Calculated properties

Compound & Space group & System & Functional & Remark & Energy of substitution [eV] \\
\hline
AsGeNiZr & #129 & substitutional Al impurity at the Ni site (AlNi), 1-in-8 replacement & r²SCAN+rVV10 & - & -0.10 \\
thortveitite-type Ca2As2O7 & C2/m & Se substituting for O (site 1 of 3), 1 in 21 & DFT-HSE06 & doubtful: the cell's symmetry or starting geometry may have kept it from a lower structure & 4.06 \\